Simulation summary

rock-salt yttrium antimonide
functional: DFT-PBEsol
mean density of states in a window of roughly ±0.2 eV centred on E<sub>F</sub>: 0.147 states/eV per atom

NiCoMn<sub>2</sub> (space group No. 123), (110) slab, thickness t = 8.1 Å
functional: DFT-PBEsol
nearest-neighbor distance averaged over all atoms: 2.386 Å
separation of the film's two opposite outermost atomic planes: 6.117 Å
minimum interatomic distance: 2.305 Å

HfZrO4 (space group I41/a)
functional: DFT-PBEsol
lattice parameter a: 5.048 Å
c-axis lattice parameter: 10.31 Å
theoretical density: 8.439 g/cm^3
nearest-neighbor distance averaged over all atoms: 2.060 Å
average distance from Hf to its 4 nearest neighbors: 2.056 Å

Hf<sub>3</sub>Ge<sub>2</sub> (space group No. 127), Nb<sub>Hf</sub> center (4-fold site), 1 of 18 replaced
functional: PET-OMat-S (machine-learned potential)
substitution energy: 0.1 eV

BiAs (space group R3m)
functional: DFT-PBEsol
lattice parameter a: 4.183 Å
c-axis lattice parameter: 10.77 Å
theoretical density: 8.667 g/cm^3
nearest-neighbor distance averaged over all atoms: 2.825 Å
minimum interatomic distance: 2.825 Å

In2GaAl3N6 (space group P3m1), Ge substituting for N (site 6 of 6), 1 in 18
functional: DFT-PBE
net spin magnetic moment per cell: 1 Bohr magnetons
largest single-site spin moment (m<sub>max</sub>): 0.202 Bohr magnetons

HfZr2TiO8 (space group P-42m), V substituting for Zr, 1 in 4
functional: DFT-PBE
theoretical widest band gap in the vicinity of the Fermi level: 1.446 eV
theoretical energy separation between the highest filled and lowest empty states: 0.640 eV

In2GaAlO6 (space group R3)
functional: r2SCAN+rVV10
heat of formation: -2.3 eV/atom

CrCaF<sub>4</sub> (space group No. 140), O<sub>F</sub> center, 1 of 16 replaced
functional: DFT-r2SCAN
net spin magnetic moment per cell: 15 Bohr magnetons
largest single-site spin moment (m<sub>max</sub>): 3.741 Bohr magnetons

Al<sub>3</sub>CuAg<sub>2</sub> (space group No. 156), Zn<sub>Al</sub> center (next to 3 Ag and 9 Al), 1 of 12 replaced
functional: DFT-PBE
mean density of states in a window of roughly ±0.4 eV centred on E<sub>F</sub>: 0.310 states/eV per atom

Al<sub>2</sub>Ga<sub>3</sub>P<sub>4</sub>As (space group No. 44), V<sub>Ga</sub><sup>0</sup> center (next to 2 As and 2 P), 30 atoms/cell
functional: rSCAN
remark: doubtful: the moment doesn't fit the electron count, so bands are partly filled on this k-mesh
net spin magnetic moment per cell: 0.711 Bohr magnetons
largest single-site spin moment (m<sub>max</sub>): 0.099 Bohr magnetons

MoIr (space group P-6m2)
functional: PET-OMAD-S (machine-learned potential)
heat of formation: -0.2 eV/atom